1. bare Co(0001), surface Co atom (bonded to 9 Co, and to O and C of the adsorbate; 0.1 Å above the adsorbate-free surface's top heavy atom) beside the adsorbed product of the step W(CO)5* → W(CO)4* + CO* (earlier: W(CO)6 dissociates at its bond to CO), coverage 1.19 per nm²: RPBE ΔSCF on r²SCAN+rVV10 geometries (remark: its lab check passed, but had no case like this; the product may have lower forms; about the mean of a spin-split line) ΔBE(Co 2p3/2) vs. the substrate peak -0.17 eV